At the r2SCAN molecular dynamics level, one impact of a neutral 35 eV Ar atom on F-bearing amorphous Al$_2$O$_3$, rearranged (incident at 90° to the surface plane, undeflected path 1.32 Å from F and 1.45 Å from Al, respectively 0.7 Å above and 0.5 Å below the highest host atom, depth positive below that atom, target temperature 0 K) (remark: one trajectory, not a mean; a learned potential made the glass) shows an instantaneous depth of the bombarding particle 1 fs into the trajectory of -3.64 Å, an instantaneous depth of the bombarding particle 6 fs into the trajectory of -2.99 Å, an instantaneous depth of the bombarding particle 11 fs into the trajectory of -2.34 Å, an instantaneous depth of the bombarding particle 16.1 fs into the trajectory of -1.71 Å, an instantaneous depth of the bombarding particle 21.4 fs into the trajectory of -1.11 Å and an instantaneous depth of the bombarding particle 27.1 fs into the trajectory of -0.52 Å.
According to optB88-vdW on rev-vdW-DF2 geometries, an ordered monolayer of the alcohol C10H5F17O (R-OH → RO* + H*, R = 1H,1H,2H,2H-perfluorodecyl, H* on a surface anion) on bare monoclinic HfO2(001) (remark: not checked against measurements; the surface may rebuild to a lower form; a small difference, which magnifies errors; at one density or more, the reference surface relaxed to a lower form) has a differential reaction energy per molecule from 1.90 to 2.53 molecules/nm² (negative = favorable) of -2.9 eV.
At the r2SCAN level, a Ge atom occupying a N lattice site (GeN) in N1 Nb1 (P$\bar{6}$m2) (chemical-potential range limited by precipitation of the pure elements or by vacancies forming spontaneously, without other compounds as competing phases) (remark: not checked against measurements) shows a Ge impurity formation energy in the Nb-rich limit, referenced to bulk Ge of 3.96 eV and a Ge impurity formation energy in the N-rich limit, referenced to bulk Ge of 6.62 eV.
At the r2SCAN on HSE06 geometries level, a Be–Mg defect pair (BeC–MgC) in diamond (C) (charge 0, spin 1, about C3v symmetry, nucleus: Be with 6 C at 1.63 to 1.89 Å and 1 Mg at 1.90 Å, part of the defect, 3.47 Å from the atom with the most spin) shows an isotropic part of the beryllium-9 hyperfine coupling tensor of 0.64 MHz, an axial component b of the beryllium-9 hyperfine tensor (A∥ = A$_{iso}$ + 2b) of -0.09 MHz, a quadrupole interaction constant eQV_zz/h for ⁹Be of 1.84 MHz and a net unpaired spin inside the atomic Voronoi polyhedron of 0.006 electrons.
At the r2SCAN level, polar orthorhombic (Pca21) Hf0.5Zr0.5O2 with Y on 6.25% of the cation sites and Ta on 6.25% of the cation sites ((001) film at +2% biaxial strain, one quasi-random Hf14Zr14Y2Ta2O64 cell, uniform polarization reversal through the tetragonal structure) (remark: not checked against measurements; the tetragonal structure is no minimum here, so the path may pass by others) shows an end-point energy difference of the switching path (final minus initial) at fixed dopant arrangement of -4.6 meV per formula unit and a spontaneous polarisation along c, taken as half the switched charge of 41.2 μC/cm2.
At the r2SCAN+rVV10 level, the etch step H2O2(g) → H2O (near the surface, with no covalent bond to it) + O (on the site's own Si and its neighbour Si), with the surface's Si-Si (the named bond) parted (the first reaction of H2O2 near the Si-Si chain bond of (*Si)(*SiH)2Si(OH)) on H/Si(110) at a coverage of one H on every top-layer Si atom (computational cell spanning 1.25 nm² in the surface plane) (remark: its k-points omit Γ, so the gap may be too wide) shows a calculated thin-slab bandgap (before the etch step, surface states included) of 2.07 eV and a calculated thin-slab energy gap with the products still on the surface, taking surface states into account of 2.04 eV.
According to HSE06 ΔSCF on r2SCAN+rVV10 geometries, a Br atom (bonded to Hf; one of 2 alike) of intact adsorbed HfBr4 on hydroxylated monoclinic ZrO$_2$($\bar{1}$11) surface (4.5 bridging OH/nm²) (adsorbed at an areal density of 0.75/nm²) (remark: its lab check passed, but had no case like this; a bond of the surface opens) has a binding energy E$_b$ of the bromine 3d5/2 level with respect to the vacuum level of the surface without adsorbates (calibrated to one measured line) of 73.18 eV.
At the r2SCAN level, a B–Sc defect pair (BMg–ScMg) in periclase (MgO) (charge -1, Cs symmetry, local vibrational mode: the only one, mainly a stretch of O-B) (remark: its lab check passed, but had no case like this) shows a harmonic vibrational frequency shift on substituting ¹⁰B for the defect's ¹¹B of 28.6 cm-1 and a Δω$_{harm}$ (¹⁶O → ¹⁸O at an O site 1.38 Å from the defect B) of -27.3 cm-1.
At the r2SCAN level, a Pt atom occupying a Hf lattice site (PtHf) in ordered Hf$_{0.5}$Zr$_{0.5}$O$_2$ (Pc) (-4 charge state, polar o-phase, Hf and Zr ordered on alternate (001) planes) shows a Bader charge on a single O atom at 3.7 Å from the defect centre of -1.34 e, a Bader charge on a single Zr atom at 3.9 Å from the defect centre of 2.66 e and a Bader charge on a single Hf atom at 4.1 Å from the defect centre of 2.64 e.
At the LAK on r2SCAN geometries level, an O atom (bonded to 3 In and 1 Zn; 3.26 Å from the defect) at an O vacancy holding one H (charge +1; as H on metal; the missing O was bonded to 4 In; nearest metals In at 2.1 Å, In at 2.2 Å, In at 2.2 Å, In at 2.4 Å and In at 3.8 Å) in amorphous In-Zn oxide (In:Zn = 5:1) (remark: such values missed their lab check; a learned potential made the glass; includes a lasting rearrangement of the glass) shows a ¹⁷O C_Q of -3.04 MHz.
At the transition-state theory with Eckart tunneling on r2SCAN-D4//ωB97X-D3(BJ) level, the metathesis reaction WBr5 + SiH2Cl2 → WHBr4 + SiHBrCl2 in the gas phase (remark: not checked against measurements; strong spin-orbit coupling is left out) shows a log10 of the high-pressure-limit rate constant (cm³ molecule⁻¹ s⁻¹) at 100 °C of -23.7, a log10 of the high-pressure-limit rate constant (cm³ molecule⁻¹ s⁻¹) at 200 °C of -22.1, a log10 of the high-pressure-limit rate constant (cm³ molecule⁻¹ s⁻¹) at 300 °C of -21.0 and a log10 of the high-pressure-limit rate constant (cm³ molecule⁻¹ s⁻¹) at 400 °C of -20.2.
At the PBEsol level, vacancy-mediated Mg diffusion on the B sublattice in B1 N1 (F$\bar{4}$3m) (path: the lowest for long-range travel, charge -4) (remark: the pair may not be bound; not checked against measurements) shows a migration barrier of 2.97 eV, a ΔV$_m$ (> 0 if the migration barrier rises under compression) of 0.5 Å^3, a strain derivative of the migration barrier for biaxial strain in the (001) plane (tensile positive), minimum over orientations of -137 meV/%, a strain derivative of the migration barrier for biaxial strain in the (001) plane (tensile positive), maximum over orientations of 169 meV/%, a lowest (signed) strain coefficient of the migration energy among orientations, under uniaxial tension along [110] of -120 meV/% and a max. dE_m/dε over orientations (uniaxial stress ∥ [110], tensile ε > 0) of 100 meV/%.
At the RPBE ΔSCF on r2SCAN+rVV10 geometries level, an Al atom (in AlCl2; bonded to 2 Cl, and to 3 Ta of the surface) of the adsorbed product of the step AlCl3 → AlCl2* + Cl* on pristine tantalum (110) substrate (adsorbed at an areal density of 0.81/nm²) (remark: not checked against measurements; the product may have lower forms) shows an Al 2p3/2 BE shift from Al with 3 bonded Cl neighbors in AlCl$_3$ vapor (WF of the adsorbate-free surface added) of -4.37 eV.
At the HSE06 on r2SCAN+rVV10 geometries level, non-centrosymmetric orthorhombic Pca21 ZrO$_2$ with S on 6.25% of the anion positions (uniform P → −P switching, polar ↔ spacer layer conversion, unstressed Zr$_{32}$O$_{60}$S$_4$ cell) (remark: not checked against measurements) shows a transition-state energy for polarization switching, relative to the initial polar state of 72.0 meV per formula unit.
According to rev-vdW-DF2, the reaction Ni(tmeda)Cl2* → NiCl2* + tmeda* on Ni(111) (tmeda: tetramethylethylenediamine) (remark: this method puts whole depositions too far uphill) has a reaction energy with each species adsorbed separately of -0.48 eV.
At the r2SCAN level, a Zn atom (bonded to 4 O; 3.21 Å from the defect) at an O vacancy (charge +2; the missing O was bonded to 1 Ga and 3 Zn; nearest metals Zn at 2.0 Å, Zn at 2.1 Å, Zn at 2.1 Å, Ga at 2.5 Å and Zn at 3.2 Å) in In-Ga-Zn oxide (amorphous, 1:3:6 metal atomic ratio) (remark: not checked against measurements; a learned potential made the glass; without the cell's charged background, about 0.2 eV higher per unit of positive charge; with the core hole its sign may differ) shows an initial-state Zn 1s core-level shift (CLS) from the mean Zn binding energy in the defect-free film of 0.28 eV and an initial-state ΔBE(Zn 1s) vs. the same atom without the defect of 0.27 eV.